BaTaSbO6 (F-43m, no. 216) | DFT-PBEsol | crystallographic density Dx: 7.100 g cm⁻³ | mean NN distance: 2.074 angstrom | a-axis length: 7.945 angstrom | ⟨d⟩ from the Ba site to its 12 NNs: 2.809 angstrom
RuNiSi4 (R-3m, no. 166), pressurized to 2.5 GPa | rev-vdW-DF2 | electronic density of states near the Fermi level (within about 0.2 eV): 0.340 states/eV per atom
CoPtAl2 (P4/mmm, no. 123), biaxially strained by +2% in the (001) plane, cell otherwise fixed | DFT-PBE | electronic density of states near the Fermi level (within about 0.2 eV): 0.329 states/eV per atom | mean magnitude of the group velocity on the Fermi surface: 6.875 10⁵ m/s | spin polarization near EF: 28.90 % | highest spin moment of any atom: 0.797 μ_B | mean in-plane stress (negative in compression): 6.849 GPa
Pb2ZrNbO6 (R3m, no. 160) | DFT-PBEsol | electronic density of states near the Fermi level (within about 0.2 eV): 0.374 states/eV per atom
PbSiCSn (Cm, no. 8), pressurized to 0.5 GPa | DFT-r2SCAN | electronic density of states near the Fermi level (within about 0.4 eV): 0.303 states/eV per atom
TiZr2TaSi4 (Pmm2, no. 25) | DFT-PBE | electronic density of states near the Fermi level (within about 0.2 eV): 0.538 states/eV per atom
niobium diselenide (NbSe2) (R-3m, no. 166), with the lattice vectors of NbS2 | DFT (LDA) | electronic density of states near the Fermi level (within about 0.2 eV): 0.564 states/eV per atom | mean magnitude of the group velocity on the Fermi surface: 5.234 10⁵ m/s
HfZr4TiN6 (Pm, no. 6) | DFT-PBEsol | a-axis length: 5.511 angstrom | unit-cell parameter b: 3.175 angstrom | c: 7.781 angstrom | crystallographic density Dx: 8.238 g cm⁻³ | mean NN distance: 2.216 angstrom | lattice angle β of the conventional cell: 90.09 °
ordered Sn0.5Ge0.5 (P3m1, no. 156), under uniaxial strain of -3.6% in the [0001] direction | PBE+rVV10L | electronic density of states near the Fermi level (within about 0.2 eV): 0.116 states/eV per atom
Li2GeMoO6 (R-3, no. 148), pressurized to 8 GPa | rSCAN | theoretical Eg^dir: 2.855 eV
α-titanium monoxide (C2/m, no. 12) | SCAN | electronic density of states near the Fermi level (within about 0.2 eV): 0.345 states/eV per atom
HfTaC2 (P4/mmm, no. 123) | SevenNet-l3i5 (machine-learned potential) | incompressibility: 288 GPa
Al8C3N4 (R-3m, no. 166), pressurized to 10 GPa | DFT-PBEsol | electronic density of states near the Fermi level (within about 0.4 eV): 0.094 states/eV per atom
VTiSi (F-43m, no. 216) | MACE-MPA-0 (machine-learned potential) (remark: doubtful: the cell is unstable against strain in DFT) | longitudinal sound speed in the polycrystalline material: 5.745 km s⁻¹ | vt (polycrystal): 1.983 km s⁻¹ | θD^el: 258.8 K
Hf2AuCuSi4 (P-4m2, no. 115) | DFT-PBE (remark: doubtful: it includes the strain energy of another functional's geometry) | E_f: -0.40 eV/atom
Ta3WN4 (Imm2), +2% biaxial strain in the (010) plane | DFT-r2SCAN | maximum first-shell Ta–neighbour separation r_max: 2.249 angstrom | out-of-plane strain normal to (010): -0.910 %